According to HSE06 on r²SCAN geometries, an O atom (bonded to 2 In, 1 Ga and 1 Zn; to 1 In, 1 Ga and 1 Zn without the defect; 2.62 Å from the defect) at interstitial H (charge -1; as H on metal; nearest metals Ga at 1.5 Å, Ga at 2.8 Å, Zn at 3.0 Å, Ga at 3.1 Å and Zn at 3.7 Å) in InGaZnO4 in a low-density amorphous state at 5.24 g/cm³ (remark: such values missed their lab check; a learned potential made the glass; usually not the lowest form at this charge) has a ¹⁷O NMR quadrupolar coupling parameter C_Q of 0.91 MHz.